Calculated properties

We ran HISS on interstitial H near the interface of Hf0.5Zr0.5O2/SiO2 on Si(001) (1.7 Å into the amorphous SiO2 from interface 2, the first interface of SiO2 with Hf0.5Zr0.5O2, bonded to 1 O at charge +1, bonded to 2 Hf at charge -1, Fermi level at the VBM of Si, against H2 molecules) (remark: one site in one model; its depth differs with its charge; not checked against measurements) and found that its formation energy, charge state -1 is 0.94 eV. We ran rev-vdW-DF2 on the reaction Ti(CH3CH(CH3)O)4* → Ti(CH3CH(CH3)O)3(CH3C(CH3)O)* + H* on Si-terminated C54-TiSi2(111) precovered with 7.7 Cl per nm² (slab area 1.82 × 10⁻¹⁴ cm² per cell) (remark: this method missed its lab check on clean surfaces' barriers; the surface itself rearranges; an adsorbed state may be short-lived; the layer rearranges into a higher form than its reference, and a lower one may exist; may include a further rebuilding of the surface) and found that its barrier height from the adsorbed reactant to the transition state is 1.41 eV. When the Si-N bond-breaking reaction in wet etching of silicon nitride by aqueous H3PO4 plus H3O⁺ (cluster model Si(NH2)F2-NHSiH3) (3 extra explicit H2O, [preassociated etchant] = 1 M, associative mechanism) is calculated with LC-ωPBE-D3(BJ)/SMD//B3LYP-D4 (remark: this method missed its lab check; in ωB97M-V/SMD it lies below a neighboring minimum, so is no barrier from that side), the fourth transition-state free energy with respect to infinitely separated reactants (hydrogen transfer, 25 °C) is -85.6 kJ/mol. We ran DFT-PBEsol on the band of the symmetric N-C stretch of CH3 bonded to N (mixed with the rock of CH3 bonded to N; Si-N stretch of N bonded to two C and Si; the higher in wavenumber of 2 such; one mode per cell) at the reacting site after the step O-SiMe3* + SiH(NMe2)3 → O-SiH(NMe2)2* + SiMe3(NMe2) (earlier: SiMe3(NMe2) binds at O-H and loses NMe2 as HNMe2) on α-cristobalite SiO2(101) with a single-silanol density of 4.9 nm⁻² (computational cell 1.6 nm² in area) (remark: the product may have lower forms) and found that its avg. bond length (stretching bonds) is 1.448 Å. We ran optB86b-vdW on a bilayer of GaSe-type Ga2SSe (Se-Ga-Ga-S from the bottom) on HfS2 in AbC BaaB stacking (sites lettered from the bottom, anions in capitals, strained to a common lattice) (remark: not checked against measurements; sensitive to the choice of valence shells) and found that its energy relative to AbC AccA stacking is 14.55 meV per unit cell and its interlayer distance between facing atomic planes is 3.182 Å. We ran harmonic transition-state theory on RPBE//rev-vdW-DF2 on the reaction Si3H8* → SiH3SiHSiH3* + H* on Si-terminated NbSi2(10-12) precovered with 7.8 CH3O per nm² (slab area 1.53 × 10⁻¹⁴ cm² per cell) (remark: the surface itself rearranges; the layer rearranges into a higher form than its reference, and a lower one may exist; the barrier may be too low, as DFT didn't follow the whole path) and found that its log10 of the backward rate constant in site⁻¹ s⁻¹ at 300 °C and unit coverages is 12.4. When Li on Al's site in AuAl2 (Fm-3m) is calculated with optB86b-vdW on r2SCAN geometries (remark: not checked against measurements), the solution energy of Li relative to bulk Li and bulk Al is 0.06 eV. We ran DFT (r2SCAN) on the niobium nitride NbN (Fm-3m, cubic) (equitriaxial tensile stress state) (remark: in r2SCAN the structure is unstable, or nearly so, even before it's strained) and found that its three times the bulk modulus (3B) is 969 GPa. When antipolar orthorhombic (Pbca) ZrO2 with N on 1.56% of the anion sites and Cl on 1.56% of the anion sites (Zr32O62NCl cell at its equilibrium lattice parameters) is calculated with DFT (r2SCAN) (remark: not checked against measurements), the energy above the polar orthorhombic phase (Pca2_1) is -10.6 meV per formula unit. When t-phase Hf0.5Zr0.5O2 (P42/nmc) doped with 3.12% Ga (cation-site basis) and 1.56% F (anion-site basis) (0 GPa, Zr16Hf15GaO63F quasirandom supercell, single configuration) is calculated with hybrid DFT (HSE06) (remark: not checked against measurements; the tetragonal cell is distorted, and is tetragonal only on average), the calculated band gap (counting any defect levels) is 5.90 eV. We ran harmonic transition-state theory on optB88-vdW//rev-vdW-DF2 on RhCl(CO)2(ads) → Rh(CO)2(ads) + Cl(ads) on Rh(111) at a CH3 precoverage of 6.0 nm⁻² (slab area 1.01 × 10⁻¹⁴ cm² per cell) (remark: the same calculation in rev-vdW-DF2 missed its lab check on clean surfaces' barriers; the layer rearranges into a higher form than its reference, and a lower one may exist; the search may have missed a lower arrangement of the layer; any barrier to entering the layer is left out; may be too fast, as any rise to the separated fragments isn't counted) and found that its log₁₀ of the reaction probability per gas-surface collision at 300 °C, without blocking by the layer is 0.0. When an N atom (in C12H30N4W; bonded to C and W) of reacted W(NtBu)2(NMe2)2 (turned into C12H31N4OW (with OH from the slab, on Hf and O)) on hydroxylated monoclinic HfO2(-111), with 2.3 terminal OH and 2.3 bridging OH per nm² (coverage 0.57 per nm²) is calculated with r2SCAN on r2SCAN+rVV10 geometries (remark: other products may be lower), the N Bader charge (ground state) is -1.15 e, the net Bader charge of the core-ionized nitrogen atom, core-hole charge included is -1.07 e and the number of electrons gained by the adsorbate on core-hole formation from Bader analysis, which overestimates the charge transfer is 0.25. When Sr-doped antipolar orthorhombic Pbca Hf0.75Zr0.25O2 with 6.25% Sr on the cation sites and 3.12% charge-compensating O vacancies on the O sites (0 GPa, Hf23Zr7Sr2O62 quasirandom supercell, single configuration) is calculated with r2SCAN+rVV10, the effective coordination number of O is 3.3 and the average bond length of O is 2.131 Å. When a Zn atom (bonded to 4 O; 3.42 Å from the defect) at interstitial H (charge -1; as H on metal; nearest metals Zn at 1.7 Å, In at 1.9 Å, In at 2.8 Å, Zn at 2.8 Å and Zn at 2.9 Å) in amorphous In-Zn oxide (In:Zn = 1:5) is calculated with HSE06 on r2SCAN geometries (remark: such values missed their lab check; a learned potential made the glass; usually not the lowest form at this charge), the C_Q(⁶⁷Zn) is -26.4 MHz. We ran DD-RSH-CAM on a rhodium substitutional on lanthanum (Rh_La) in rhombohedral perovskite AlLaO3 and found that its zero-phonon transition energy for electron capture by the q = 0 defect is 3.26 eV, its dFC (electron capture, initial charge state 0) is 1.51 eV, its mean phonon energy ħω for electron capture at q = 0 is 84 meV, its Huang–Rhys factor S (lower bound, electron capture, q = 0) is 18.0, its classical electron capture barrier for charge state 0 is 0.51 eV and its vertical emission energy for radiative electron capture by the 0 state is 1.76 eV. When an O atom (bonded to 2 In and 2 Zn; 3.57 Å from the defect) at an O vacancy (charge +2; the missing O was bonded to 5 Zn; nearest metals Zn at 2.0 Å, Zn at 2.1 Å, Zn at 2.1 Å, Zn at 2.5 Å and Zn at 2.5 Å) in amorphous In-Zn-O with In:Zn = 1:2 is calculated with DFT (r2SCAN) (remark: such values missed their lab check; a learned potential made the glass; includes a lasting rearrangement of the glass), the ¹⁷O quadrupolar coupling constant C_Q is 3.59 MHz and the electric-field-gradient (EFG) asymmetry η is 0.40. When cyclo[C(CH3)(SiCl3)CHCHCHCH] on Si-terminated ZrSi2(021) (c < a < b) is calculated with detailed balance with unit sticking on r2SCAN+rVV10//rev-vdW-DF2 (remark: the same calculation in rev-vdW-DF2 missed its lab check on binding energies), the base-10 logarithm of the desorption rate constant in s⁻¹ at 200 °C is 5.8, the base-10 logarithm of the desorption rate constant in s⁻¹ at 300 °C is 8.0 and the base-10 logarithm of the desorption rate constant in s⁻¹ at 400 °C is 9.6. We ran optB88-vdW//rev-vdW-DF2 on Ru(dmpd)2 adsorbed on Ru(0001) precovered with 10.1 H per nm² (1.59 nm² cell, dmpd: 2,4-dimethylpentadienyl) (remark: the same calculation in rev-vdW-DF2 missed its lab check on clean surfaces; the search may have missed a lower arrangement of the layer) and found that its chemisorption or physisorption energy (negative if bound) is -1.17 eV and its change in adsorption energy relative to the clean surface (positive = weaker binding) is 0.25 eV. When an antimony substitutional on yttrium (Sb_Y) in cubic O3Y2 (6-coordinate Y site, mean Y–O bond length 2.28 Å, spin-only moments 1 μB (charge -1) and 0 μB (charge -2)) is calculated with HISS (remark: one charge is never the lowest (negative U)), the ΔQ in the one-dimensional configuration coordinate diagram (-1/-2) is 3.34 amu^½ Å and the ΔR_max between charge states -1 and -2 is 0.25 Å. We ran r2SCAN on HSE06 geometries on Li on Ga's site next to interstitial Li in wurtzite GaN (P63mc) (charge +1, spin 1, about Cs symmetry, nucleus: N with 3 Ga at 1.94 to 1.98 Å and 1 Li at 1.96 Å, with the most spin, mean of 2 alike) and found that its e²Qq/h (¹⁴N) is 3.19 MHz and its Voronoi spin population of the atom is 0.649 electrons. When one N2 molecule in a-GeO2 (at one cell's bottleneck, in a ring of 11 Ge and 11 O atoms, centred 1.72 Å from the nearest atom of the undisturbed glass, closest contact N to O 2.57 Å) is calculated with rev-vdW-DF2 on r2SCAN+rVV10 geometries (remark: not checked against measurements; a learned potential made the glass; the top is approximate, as no saddle converged), the permeation energy barrier ΔE_perm (top of the easiest pathway through the glass, with the free gas as zero) is 1.52 eV and the diffusion energy barrier ΔE_diff (top of the easiest pathway through the glass, with the lowest-energy site as zero) is 1.75 eV. We ran hybrid DFT (HSE06) on Si dangling bond back-bonded to three Si atoms, plus added CH3, near the HfO2/Si(001) interface (depth 0.6 Å in the Si, upper (001) face against HfO2, interface 1) (remark: one site in one model; shallow levels aren't counted; a lower structure may be missing; its depth differs with its charge) and found that its thermodynamically stable charge state across the entire band gap of Si is 0.00 e. We ran optB88-vdW//rev-vdW-DF2 on the reaction Al(N(CH3)2)(hfac)* → Al(N(CH3)2)* + hfac* on Al/Cu-terminated η2-CuAl(001) (axes b < c < a) (hfac: hexafluoroacetylacetonate) (remark: the same calculation in rev-vdW-DF2 missed its lab check; the barrier may be too low, as DFT didn't follow the whole path) and found that its barrier height from the adsorbed reactant to the transition state is 1.38 eV. We ran DFT (r2SCAN) on interstitial H in amorphous In2O3 (in cells of 150 atoms) (150-atom model no. 5, EF = E_CBM, chemical potential from ½H2) (remark: a learned potential made the glass; the activation energy is too high, to judge by measurements on In-Ga-Zn oxides) and found that its E_form,min + E_mig (long-range), charge +1 is -0.41 eV. When Co on Ga's site in CuAu-ordered GaAlAs2 (P-4m2) (an ordered alloy, with the pure elements as reservoirs) is calculated with rev-vdW-DF2 with HSE06 band edges (remark: not checked against measurements), the energy of defect formation with the Fermi level at the gap centre is 1.68 eV and the lowest-formation-energy charge state at midgap is -1 e. When the nitrogen-carbon pair (N_Ge–C_Ge) in Ge (μ_tot(q = -1) = 0 μB, μ_tot(q = -2) = 1 μB, q = -1 in a metastable atomic configuration) is calculated with DFT (r2SCAN) (remark: it has rearranged away from the named sites; one charge is never the lowest (negative U); depends on the cell's size; this method missed its lab check), the ε(-/2-) − Ev is 0.27 eV and the Ec − ε(-/2-) is 0.18 eV. When perovskite SrTiO3:Ba (4 Ba_Sr per 8 f.u.) (one quasi-random cell, (110) film at -2% biaxial strain, space group Ama2, pseudocubic axes a ≤ b) is calculated with DFT-PBEsol (remark: not checked against measurements; for one orientation of the dopants), the cell parameter a is 3.931 Å, the unit-cell dimension b is 3.931 Å, the cell parameter along the c axis is 3.862 Å, the V per formula unit is 59.63 Å^3, the average inter-octahedral bond angle at the shared anions is 174.1 degrees and the maximum lattice angle deviation from 90° is 2.0 degrees. We ran r2SCAN+rVV10 on the reaction S-S + HBr → S-Br + H-S of one molecule with one S-S bond in a-GeS2 (at one 2.06 Å bond picked for a low product, with the attacked S bonded to 1 S and 1 Ge, and the leaving S to 1 S and 1 Ge at an angle of 114° to the bond, at the transition state) (remark: a learned potential made the glass) and found that its Bader effective charge of the S being attacked is -0.18 e, its Bader charge of the leaving sulfur is -0.01 e, its partial charge (Bader) on the molecule's Br is -0.60 e and its q_Bader(transferred H) is 0.11 e. We ran rev-vdW-DF2 on the reaction Ta(CH3)2(NH)* → Ta(CH3)2* + NH* on N-terminated ε-TaN(10-11) (remark: this method puts whole depositions too far uphill) and found that its ΔEr (each adsorbed species calculated separately) is 0.48 eV. When the removal of one surface atom as H2O(g) on initially bare amorphous InGaZnO4 surface at an adsorbed HCl coverage of 3.4 nm⁻² (periodic surface cell, 1.16 nm² in area) is calculated with HSE06//r2SCAN+rVV10 (remark: not checked against measurements; a rebuilt layer, which a real surface needn't reach; an upper bound; one patch of a glass that a learned potential made), the E_rem, lowest value among the sites found, any ligands sourced from the surface is 1.63 eV. We ran PBEsol ΔSCF on r2SCAN+rVV10 geometries on a C atom (in a molecule with no bond to the surface; bonded to 3 H and C; one of 3 alike) of intact adsorbed NEt3 on Si(100)-(2×1), with one OH and one H on each dimer, and every OH on the same side of the row (coverage 0.85 per nm²) (remark: the surface is metastable, as it has a lower form) and found that its binding energy Eb of the carbon 1s level with respect to the vacuum level of the surface without adsorbates (calibrated to one measured line) is 289.70 eV. When the process HCl + Hf(OH)(OSiH3)3 → SiH3(OH) + HfCl(OH)(OSiH3)2 in the aqueous phase (solutes in molecular (undissociated) form, 1 M in pure water, implicit solvation only) is calculated with DLPNO-CCSD(T)/CBS//B3LYP-D4 plus ωB97M-V/SMD solvation (remark: checked against only a few measurements), the ΔG_rxn at 25 °C is -17.1 kJ/mol.